First-principles data

formula  symmetry  case  method  result
Mn8Sn  I4/mmm, tetragonal  +1% axial strain in the [001] direction  DFT (r2SCAN)  computed VBM–CBM gap 0.00 eV
Zr4C2AsSe  P-6m2, hexagonal  -  DFT (r2SCAN)  heat of formation -1.30 eV per atom
CaHfN2  I41/amd, tetragonal  -  DFT (PBEsol)  incompressibility 181 GPa
Mg2Pd6B  Fm-3m, cubic  -  PET-MAD-S 1.6 (machine-learned potential)  heat of formation -0.60 eV per atom